First-principles data

bare Cu(111), surface Cu atom (bonded to 9 Cu, and to Cl of the adsorbate; 0.1 Å above the adsorbate-free surface's top heavy atom; one of 6 alike) beside reacted InCl3 (split into ClIn (on Cu) and 2 × Cl (on Cu)), coverage 1.14 per nm²; r2SCAN ΔSCF on r2SCAN+rVV10 geometries (remark: its lab check passed, but had no case like this; other products may be lower); binding energy Eb of the copper 2p3/2 level with respect to the Fermi energy after calibration to one experimental line: 932.56 eV; Cu 2p3/2 binding energy shift relative to the substrate peak: -0.25 eV; initial-state part of BE(Cu 2p3/2) − BE(substrate Cu 2p3/2): -0.36 eV; final-state contribution to the Cu 2p3/2 core-level shift relative to the substrate peak: 0.11 eV